amorphous In2O3, O atom (bonded to 4 In at 2.10 to 2.30 Å) (the higher in coupling of 2 such), defect-free, quenched sample 5; LAK on r2SCAN geometries (remark: such values missed their lab check; a learned potential made the glass); ¹⁷O quadrupolar coupling constant C_Q -1.49 MHz
wurtzite GaN [P63mc], B on Ga's site next to interstitial Ga, charge 0, spin 1/2, about Cs symmetry, nucleus: Ga with 4 N at 1.97 to 2.01 Å, 2.5 Å from the atom with the most spin; r2SCAN on HSE06 geometries (remark: the isotropic part lacks core polarization; in a test radical the isotropic part was over 25% off the all-electron value); ⁶⁹Ga isotropic hyperfine coupling 40.1 MHz; axial hyperfine coupling constant b of ⁶⁹Ga (with A∥ = a + 2b) 4.85 MHz
α-cristobalite SiO2(101) with 4.9 single silanols per nm², N atom (in a molecule with no bond to the surface; bonded to 2 H and C; accepting an H bond from O, donating an H bond to O) of intact adsorbed MeNH2, coverage 0.61 per nm²; PBEsol ΔSCF on r2SCAN+rVV10 geometries (remark: not checked against measurements); core-level N 1s binding-energy shift (relative to N bonded to 2 H and C in gaseous MeNH2) 0.44 eV
the reaction H2* → 2 H* on Rh(211) precovered with 2.2 (EtCp) per nm², 1.78 nm² cell; harmonic transition-state theory on optB88-vdW//rev-vdW-DF2 (remark: the same calculation in rev-vdW-DF2 missed its lab check on clean surfaces' barriers; it may split as it lands; the layer rearranges into a higher form than its reference, and a lower one may exist; the search may have missed a lower arrangement of the layer); log10 of the forward rate constant in s⁻¹ at 200 °C 10.9; log10 of the forward rate constant in s⁻¹ at 300 °C 11.0; log10 of the forward rate constant in s⁻¹ at 400 °C 11.0